Computed values

With GGA-PBEsol, we obtain for KNaCdO2 in C2/m a lowest Γ-point phonon frequency excluding acoustic modes (imaginary reported as negative) of 58.05 cm^-1.

Calculations on InAl$_5$P$_3$Sb$_3$ in P3m1 with GGA-PBEsol yield a lowest Γ-point phonon frequency excluding acoustic modes (imaginary reported as negative) of 28.18 cm^-1, a Tr(κ$_L$)/3 at 300 K of 10.29 W/(m·K), a κ$_{lat}$ ⊥ c at 300 K of 13.65 W/(m·K) and a directionally averaged lattice thermal conductivity at 300 K without isotope scattering of 10.37 W/(m·K).

When unstrained BaTiO3 (P4mm) is measured, the electronic permittivity is 5.4 and the refractive index is 2.4 (average). Calculations on rhombohedral BaTiO3 in R3m (+1.6% biaxial strain in the (11-20) plane) with GGA-PBEsol yield a lowest Γ-point phonon frequency excluding acoustic modes (imaginary reported as negative) of 147.7 cm^-1, an average ε$_∞$ of 5.750 and a directionally averaged long-wavelength refractive index of 2.398.

With HSE06+D3(BJ), we obtain for Ge3Ga3Sb3SeS2 in P31m a lowest Γ-point phonon frequency excluding acoustic modes (imaginary reported as negative) of 55.53 cm^-1.

Calculations on BaLaAgS$_3$ in Cmcm (+1.5% strain applied along the [001] axis) with r2SCAN meta-GGA yield a lowest Γ-point phonon frequency excluding acoustic modes (imaginary reported as negative) of 47.81 cm^-1.

Calculations on Ba$_4$O$_3$ in P$\bar{4}$3m with AM05 yield a lowest Γ-point phonon frequency excluding acoustic modes (imaginary reported as negative) of 79.60 cm^-1.

Calculations on ordered In$_{0.25}$Ga$_{0.75}$P$_{0.75}$Sb$_{0.25}$ in Pm (+2.25% shear deformation between [010] and [100]) with BEEF-vdW yield a lowest Γ-point phonon frequency excluding acoustic modes (imaginary reported as negative) of 46.22 cm^-1.

Calculations on Cd3Hg2S5 in R3m (-3% uniaxial strain along [0001]) with GGA-PBEsol yield a lowest Γ-point phonon frequency excluding acoustic modes (imaginary reported as negative) of 20.19 cm^-1.

With r2SCAN meta-GGA, we obtain for AgSnGaF$_6$ in P312 a lowest Γ-point phonon frequency excluding acoustic modes (imaginary reported as negative) of -55.63 cm^-1, an average ε$_∞$ of 2.912, a directionally averaged long-wavelength refractive index of 1.706 and a double refraction (n$_e$ − n$_o$) of -0.015.

With SevenNet-0+D3(BJ) (machine-learned potential), we obtain for Hg$_2$SiS$_4$ in I$\bar{4}$2m a lowest Γ-point phonon frequency excluding acoustic modes (imaginary reported as negative) of 34.72 cm^-1.

Calculations on Nb$_3$Ni$_2$ in I4/mmm with HSE06 hybrid DFT yield a lowest Γ-point phonon frequency excluding acoustic modes (imaginary reported as negative) of 99.93 cm^-1.

With PET-OMAD-S (machine-learned potential), we obtain for MgPt$_6$Cu in Fm$\bar{3}$m a lowest Γ-point phonon frequency excluding acoustic modes (imaginary reported as negative) of 72.91 cm^-1.

Calculations on WTiSe$_3$Te in P3m1 (biaxial ε$_∥$ = -3%, (0001) plane) with rVV10 yield a lowest Γ-point phonon frequency excluding acoustic modes (imaginary reported as negative) of 13.54 cm^-1.

Calculations on SrCaZn in P4/nmm with GGA-PBEsol yield a lowest Γ-point phonon frequency excluding acoustic modes (imaginary reported as negative) of 63.95 cm^-1.

With GGA-PBEsol, we obtain for CsK$_2$SbO$_4$ in I$\bar{4}$2m (at a pressure of 5 GPa) a lowest Γ-point phonon frequency excluding acoustic modes (imaginary reported as negative) of 74.32 cm^-1, an average ε$_∞$ of 3.056, a directionally averaged long-wavelength refractive index of 1.748 and a double refraction (n$_e$ − n$_o$) of -0.010.

Calculations on dihafnium sulfide (Hf$_2$S) in P6$_3$/mmc (biaxial ε$_∥$ = +1.2%, (10$\bar{1}$0) plane) with r2SCAN meta-GGA yield a lowest Γ-point phonon frequency excluding acoustic modes (imaginary reported as negative) of 75.85 cm^-1.